According to DFT-r2SCAN, Y4PdGa12 (Im-3m) has an electron phonon coupling lambda of 0.31, a three lowest branches share of lambda of 13 %, a superconducting temperature of 0.00 K, a superconducting temperature anisotropic of 0.00 K, a Sommerfeld coefficient with phonon enhancement of 11 mJ/(K² mol of formula units) and a states of both spins at Fermi level of 0.22 per eV per atom.